Calculations on gaseous Rh(cod)⁺ (singlet, cation of: (1,5-cyclooctadiene)rhodium) with ωB97X-D3(BJ) yield a zero-point energy of 5.034 eV.
Calculations on gaseous ReBr5⁻ (quartet, anion of: rhenium pentabromide) with ωB97X-D3(BJ) yield a zero-point energy of 0.111 eV, a lowest harmonic wavenumber of 35 cm-1 and a highest harmonic wavenumber of 280 cm-1.
Calculations on gaseous CBrI2 (name: bromodiiodomethyl radical) with ωB97X-D3(BJ) yield a zero-point energy of 0.139 eV.
Calculations on gaseous W(C6H6) (name: (benzene)tungsten) with ωB97X-D3(BJ) (remark: a ground state's spin is unsure) yield a zero-point energy of 2.762 eV.
With ωB97X-D3(BJ), we obtain for gaseous i-C3F7⁻ (singlet, anion of: heptafluoroisopropyl radical) a zero-point energy of 0.955 eV.
With ωB97X-D3(BJ), we obtain for gaseous GaMe2Et⁺ (doublet, cation of: ethyldimethylgallium) a zero-point energy of 3.676 eV.
With ωB97X-D3(BJ), we obtain for gaseous SnH3(NHMe) (name: trihydrido(methylamido)tin) a zero-point energy of 2.030 eV.
With ωB97X-D3(BJ), we obtain for gaseous SiCl3(StBu)⁻ (doublet, in loosely held pieces, anion of: (tert-butanethiolato)trichlorosilane) a zero-point energy of 3.394 eV.